DFT results

1. Mo$_{2}$Ni (I4/mcm, No. 140): rVV10 density of states within about 0.2 eV of the Fermi level 1.127 states/eV per atom